When an O vacancy with added 2 H (charge +4; 1.8 Å into the amorphous HfO2 from the interface; nearest its centre are H at 1.4 Å, O at 1.8 Å and O at 1.9 Å) in a stack of amorphous HfO2 on amorphous InGaZn4O7 is calculated with PBEsol on HSE06 geometries (remark: atoms' shifts narrowly missed their lab check; one small model of the interface; includes a wider rearrangement of the stack; the passivant doesn't stay bonded at the defect), the defect-induced initial-state ΔE_B(O 1s) for one atom at a distance of 1.8 Å from the defect center is 1.13 eV, the defect-induced initial-state ΔE_B(O 1s) for one atom at a distance of 1.9 Å from the defect center is 1.31 eV, the defect-induced initial-state ΔE_B(O 1s) for one atom at a distance of 2.0 Å from the defect center is 1.24 eV, the defect-induced initial-state ΔE_B(Hf 4f) for one atom at a distance of 2.1 Å from the defect center is 0.55 eV, the defect-induced initial-state ΔE_B(Hf 4f) for one atom at a distance of 2.4 Å from the defect center is 1.00 eV and the defect-induced initial-state ΔE_B(O 1s) for one atom at a distance of 2.5 Å from the defect center is 0.73 eV.
When an O atom (bonded to 3 In and 1 Ga; 3.00 Å from the defect) at an O vacancy holding two H (charge +2; as one H on metal and a hydroxyl; the missing O was bonded to 2 In and 1 Ga; nearest metals Ga at 1.9 Å, In at 2.2 Å, In at 2.2 Å, In at 3.4 Å and In at 3.7 Å) in amorphous In-Ga oxide (In:Ga = 2:1) is calculated with HSE06 on r2SCAN geometries (remark: such values missed their lab check; a learned potential made the glass), the C_Q (e²qQ/h) of ¹⁷O is -3.32 MHz.
When a beryllium–vacancy defect pair (Be_Al–v_As) in zinc-blende aluminum arsenide (defect charge of +2) is calculated with r2SCAN (remark: such values missed their lab check, which had only other elements; one k-point can split like atoms by about 0.3 eV), the initial-state Al 2p core-level shift (CLS) in binding energy vs. pristine bulk, mean over 3 atoms 3.8 Å from the defect centre is 1.20 eV, the initial-state Al 2p core-level shift (CLS) in binding energy vs. pristine bulk, mean over 6 atoms 4.1 Å from the defect centre is 0.50 eV and the initial-state Al 2p core-level shift (CLS) in binding energy vs. pristine bulk, mean over 3 atoms 4.8 Å from the defect centre is 0.35 eV.
When interstitial carbon in zinc-blende Ge0.5Si0.5 (ordered model, q = +1, S = 1/2, without phonon-carrier scattering, n_def = 1×10²⁰ cm⁻³) is calculated with PBEsol (partly with r2SCAN force constants) + T-matrix and Boltzmann transport (remark: the same calculation in r2SCAN missed its lab check on dopants that give free carriers; leaves out scattering by the defect's spin or reorientation; from a small supercell, whose images affect the defect strongly; the real, disordered material conducts heat much less well), the ⟨τ_ph-def⁻¹⟩ at 0.5 THz is 0.059 ns⁻¹, the ⟨τ_ph-def⁻¹⟩ at 1 THz is 1.4 ns⁻¹, the ⟨τ_ph-def⁻¹⟩ at 1.5 THz is 29 ns⁻¹, the ⟨τ_ph-def⁻¹⟩ at 2 THz is 91 ns⁻¹, the ⟨τ_ph-def⁻¹⟩ at 3 THz is 67 ns⁻¹ and the ⟨τ_ph-def⁻¹⟩ at 4 THz is 60 ns⁻¹.
We ran rev-vdW-DF2 on the reaction SiH3N(CH3)2* → N(CH3)2* + SiH3* on Si-terminated tetragonal MoSi2(112) precovered with 3.6 (Cp) per nm² (surface cell area 1.65 nm²) (remark: the layer rearranges into a higher form than its reference, and a lower one may exist; the search may have missed a lower arrangement of the layer) and found that its d(N–Si) at the transition state for the bond being cleaved is 2.43 Å, its rigid-slab imaginary frequency at the first-order saddle point, given as a positive number is 226 cm-1, its net Bader charge of the adsorbate at the transition state is -0.54 e and its zero-point vibrational energy correction to the forward reaction barrier is -0.01 eV.
We ran r2SCAN+rVV10 on a (001)-oriented ferroelectric KNbO3 film (P4mm) sandwiched between short-circuited VN(001) electrodes (16 cation planes thick, ending in NbO2 below and KO above, rock-salt VN strained to fit the film, started as one domain, polarized away from the top interface) (remark: not checked against measurements; carriers spilled into the film in r2SCAN+rVV10, so barriers and fields reflect a pinned band edge, not the interface) and found that its normal component of the zero-field polarisation for the structure at the film's mid-thickness is 36.9 μC cm⁻².
When Nb adatom at a close-packed V(110) step is calculated with transition-state theory on PBEsol (remark: the same calculation in r2SCAN+rVV10 missed its lab check on barriers; the prefactor is assumed, and may be tenfold off), the frequency per pathway of exchange descent at the step edge at 25 °C is 1.8e+10 s⁻¹ and the frequency per pathway of exchange descent at the step edge at 100 °C is 4.6e+10 s⁻¹.
We ran HSE06 ΔSCF on a Si atom (bonded to 1 S at 2.05 Å and 3 Si at 2.30 to 2.41 Å; bonded to the added S; 0.7 Å into the Si from the interface) at a Si dangling bond (backed by three Si, a model of the Pb1 centre) with added S (charge -1; at the interface) in a stack of Si(001) with an overlayer of SiO2 (remark: atoms' shifts narrowly missed their lab check; one small model of the interface; the frozen core made Si's shifts 12% too large in test molecules) and found that its Si 2p binding energy minus its mean over interior atoms of the silicon without the defect is -0.48 eV.
When a zinc–zinc defect pair (Zn_Al–Zn_Al) in wurtzite aluminum nitride (P6_3mc, hexagonal) (charge 0, spin 1, about Cs symmetry, nucleus: N with 3 Al at 1.85 to 1.89 Å and 1 Zn at 1.97 Å, 3.24 Å from the atom with the most spin, mean of 2 alike) is calculated with PBEsol on HSE06 geometries (remark: not a gapped ground state in this method; sensitive to the k-mesh), the ¹⁴N isotropic hyperfine coupling constant is 0.99 MHz, the nitrogen-14 anisotropic hyperfine parameter (A∥ − a)/2 is 1.31 MHz, the C_Q(¹⁴N) is 0.92 MHz and the spin density integrated over the atom's Voronoi cell is 0.075 electrons.
We ran r2SCAN+rVV10 on one CH4 molecule in As2Se3 in the amorphous state (transition state with closest guest–host pair H···Se at 2.44 Å, in one cell's bottleneck centred 2.43 Å from the nearest atom of the glass without the guest) (remark: a learned potential made the glass; a lower path may be missing) and found that its 13th highest harmonic frequency of the guest (host atoms fixed) is 200 cm-1 and its 14th highest harmonic frequency of the guest (host atoms fixed) is 180 cm-1.
When the homogeneous gas-phase protolytic reaction between PtF6 and CH3SH producing Pt(CH3S)F5 and HF is calculated with r2SCAN-D4//ωB97X-D3(BJ) (remark: the same calculation in ωB97M-V missed its lab check on transition metals' reaction enthalpies; a species has a lower, rearranged form; strong spin-orbit coupling is left out; a species is a high-lying triplet, not what would really form), the Δ_rH(298 K) is -221.2 kJ/mol.
When Be on Ga's site next to F on N's site in wurtzite GaN (P63mc) (in its lowest form at each charge) is calculated with HSE06 (remark: not checked against measurements), the relaxation volume of the defect with charge -1, electron chemical potential at the VBM is -2.1 Å3, the relaxation volume (charge state -1, electron reservoir at the CBM) is -8.2 Å3, the linear strain dependence of the formation energy under in-plane biaxial tension on (001), defect charge -1, Fermi level pinned at the valence band edge is 52 meV/%, the strain derivative of the defect formation energy for uniaxial stress along [100] (tensile strain positive), charge state -1, E_F at the VBM, minimum over defect orientations is -48 meV/% and the maximum strain derivative of the defect formation energy over orientations, uniaxial tension along [100], charge state -1, Fermi level at the VBM is 149 meV/%.
When Sr on Hf's site next to Ta on Hf's site in HfO2 (Pca21) (charge 0, spin 1/2, about C1 symmetry, nucleus: Hf with 7 O at 2.01 to 2.31 Å, 2.08 Å from the atom with the most spin) is calculated with HSE06 (remark: this charge is never the stable one; the electron may be partly the host's own; the isotropic part lacks core polarization), the Hf-177 isotropic HFCC is -25.2 MHz and the ¹⁷⁷Hf anisotropic hyperfine parameter b (A∥ = a + 2b) is -0.95 MHz.
When the oxidation of the Al–Sb bond in the AlSb cluster model AlCl2(H2O)-SbH2 by Br2 in aqueous solution (3 extra explicit waters, c(etchant) = 1 mol/L, oxidation in one step) is calculated with ωB97M-V/SMD//B3LYP-D4 (remark: this method missed its lab check; rough, as its top isn't a saddle; the metal has fewer neighbors than in many solids, so may react far more easily than its film; the metal may hold too few waters; ωB97M-V's barriers on metals are below measured ones), the effective activation Gibbs energy at 25 °C (maximum rise above the lowest preceding minimum, reactants included) is 7.9 kJ/mol and the common logarithm of the transition-state theory (TST) rate per bond per second in 1 molar etchant at 25 °C is 11.4.
We ran RPBE ΔSCF on r2SCAN+rVV10 geometries on a surface Ru atom (bonded to H, O and 9 Ru; 1.1 Å below the adsorbate-free surface's top heavy atom) beside the adsorbed product of the step MeOH → OMe* + H* (MeOH dissociates at a bond to H) on Ru(0001), with a quarter layer of O in hcp hollows (2×2) (coverage 0.99 per nm²) (remark: the product may have lower forms) and found that its E_B(Ru 3d5/2) (E_F = 0, calibrated to one experimental line) is 279.99 eV and its Ru 3d5/2 binding energy shift relative to the substrate peak is 0.00 eV.
We ran LAK on r2SCAN geometries on an O atom (bonded to 3 In; 3.38 Å from the defect) at an O vacancy (charge 0; the missing O was bonded to 2 In and 1 Ga; nearest metals Ga at 1.6 Å, In at 2.0 Å, In at 2.3 Å, In at 3.6 Å and In at 3.7 Å) in amorphous In-Ga oxide (In:Ga = 1:1) (remark: such values missed their lab check; a learned potential made the glass) and found that its C_Q (e²qQ/h) of ¹⁷O is 5.38 MHz.